Simulation summary

Compound	Symmetry	Case	Functional	Remark	Defect formation energy at mid-gap [eV]
ScInO3	R-3	interstitial Sc, in the growth that favours it most	r2SCAN with HSE06 band edges	further charges may be stable	1.38
magnesium boron nitride	P6_3/mmc	Gd atom occupying a Mg lattice site, 2b position, fractional coordinates 0, 0, 0.25, optimal growth conditions for forming the defect	r2SCAN with HSE06 band edges	-	0.35
barium hafnium titanium oxide (Ba2HfTiO6)	P4mm	interstitial H, growth conditions giving the lowest defect formation energy	r2SCAN with HSE06 band edges	further charges may be stable	0.46
alpha-calcium pentafluoroaluminate	C2/c	interstitial Ca, growth conditions giving the lowest defect formation energy	r2SCAN with HSE06 band edges	further charges may be stable	-0.41
strontium titanate	P4mm	interstitial Ti, growth conditions giving the lowest defect formation energy	r2SCAN with HSE06 band edges	further charges may be stable; By its imaginary polar vibration the perfect crystal would distort at 0 K, and these numbers are for the undistorted form	-1.71
calcium zinc oxide (CaZn3O4)	Cm	interstitial Zn, growth conditions giving the lowest defect formation energy	r2SCAN with HSE06 band edges	further charges may be stable	-0.61
Zn2AlO2N	Cmc21	O on N's site, in equilibrium with the phases into which the crystal would decompose	r2SCAN with HSE06 band edges	further charges may be stable	-0.51
HfSnSi2O7	C2	N atom occupying an O lattice site, 2b position, fractional coordinates 0, 0.63, 0.5, optimal growth conditions for forming the defect	r2SCAN with HSE06 band edges	further charges may be stable	1.42
Ba2(BO3)Br	P-3m1	Br-on-O antisite, growth conditions giving the lowest defect formation energy	r2SCAN with HSE06 band edges	-	1.68
RbTmP4O12	P21/c	Mg on Tm's site, in the growth that favours it most	r2SCAN with HSE06 band edges	further charges may be stable	0.26
dolomite (calcium magnesium carbonate)	-	Ca-on-Mg antisite, growth conditions giving the lowest defect formation energy	r2SCAN with HSE06 band edges	further charges may be stable	0.37
Ruddlesden-Popper strontium orthostannate	I4/mmm	Sb atom occupying a Sn lattice site, growth conditions giving the lowest defect formation energy	r2SCAN with HSE06 band edges	-	-0.57
wolframite-type gallium tantalate	P2/c	Mg atom occupying a Ga lattice site, growth conditions giving the lowest defect formation energy	r2SCAN with HSE06 band edges	-	0.24
lanthanum copper hafnium nitride (LaCuHf2N4)	Cmcm	Nb atom occupying a Hf lattice site, host decomposition products as atomic reservoirs	r2SCAN with HSE06 band edges	-	0.85
GaAlO3	Pna21	interstitial Al, in the growth that favours it most	r2SCAN with HSE06 band edges	further charges may be stable	0.98
Zn2SnO4	Cmmm	Cl on O's site, site 4g at 0.25 0 0, in the growth that favours it most	r2SCAN with HSE06 band edges	further charges may be stable	0.27
Na2Ba2UO2S4	P-1	K on Ba's site, in the growth that favours it most	r2SCAN with HSE06 band edges	further charges may be stable	0.24
magnesium titanium nitride (Mg4TiN4)	P-1	O atom occupying a N lattice site, 2i site, fractional coordinates 0.34, 0.32, 0.53, growth regime where this defect forms most readily	r2SCAN with HSE06 band edges	further charges may be stable	-0.40
As2TeSe2	C2/m	Mn on As's site, site 4i at 0.3 0 0.86, in the growth that favours it most	r2SCAN+rVV10 with HSE06 band edges	further charges may be stable	0.18
BaY4Si5O17	P2_1/m	La atom occupying a Ba lattice site, growth conditions giving the lowest defect formation energy	r2SCAN with HSE06 band edges	further charges may be stable	-0.36
sodium barium tantalum oxide (NaBa3TaO6)	R-3c	Na-on-Ta antisite, growth conditions giving the lowest defect formation energy	r2SCAN with HSE06 band edges	-	0.13
SnGe7Te8	R3m	Gd on Sn's site, in the growth that favours it most	r2SCAN+rVV10 with HSE06 band edges	further charges may be stable	1.10
anti-CdCl2-type cesium oxide	-	Ba atom occupying a Cs lattice site, growth conditions giving the lowest defect formation energy	r2SCAN+rVV10 with HSE06 band edges	further charges may be stable	-0.28
barium zinc oxide (Ba2ZnO3)	C2/c	F atom occupying an O lattice site, 8f (0.18, 0.33, 0.87), growth conditions giving the lowest defect formation energy	r2SCAN with HSE06 band edges	-	0.26
In7AlP8	F-43m	interstitial In, in the growth that favours it most	r2SCAN+rVV10 with HSE06 band edges	further charges may be stable	2.71
n = 2 Ruddlesden–Popper Sr3Ti2O7	-	Cl atom occupying an O lattice site, 4e site at (0, 0, 0.31), most favorable growth conditions for the defect	r2SCAN with HSE06 band edges	further charges may be stable	-0.80
dolomite-type barium titanium borate	-	interstitial Ti, growth conditions giving the lowest defect formation energy	r2SCAN with HSE06 band edges	further charges may be stable; The perfect crystal gains by a distortion that a defect or a carrier set off in another calculation, so it is probably unstable at 0 K, and these numbers are for the undistorted form	-1.31
Bi2OS2	P4/nmm	O-on-S antisite, 2c site at fractional coordinates (0.25, 0.25, 0.81), growth optimized for forming this defect	r2SCAN+rVV10 with HSE06 band edges	-	0.70
sellaite (magnesium fluoride)	-	Zn atom occupying a Mg lattice site, growth conditions giving the lowest defect formation energy	r2SCAN with HSE06 band edges	-	0.02
HgZnS2	P-4m2	interstitial Hg, in the growth that favours it most	r2SCAN with HSE06 band edges	further charges may be stable	1.25
BeAl2SiN4	I-42m	Ti atom occupying an Al lattice site, growth conditions giving the lowest defect formation energy	r2SCAN with HSE06 band edges	further charges may be stable	0.78
Sr7Zr(BO3)6	R-3	Al atom occupying a Zr lattice site, growth conditions giving the lowest defect formation energy	r2SCAN with HSE06 band edges	further charges may be stable	-0.40